DFT results

- gaseous Ni(CO)2(NCMe), name: (acetonitrile)dicarbonylnickel: ωB97M-V//ωB97X-D3(BJ) Ni 3d share of the orbital emptied by vertical ionization 84 %, N 2p share of the orbital emptied by vertical ionization 7 %, root-mean-square radius of the orbital emptied by vertical ionization 1.0 Å